Calculated properties

Formula	Space group	Theory	E_f [eV atom⁻¹]
FeNiP	P-62m	DFT-PBE	-0.50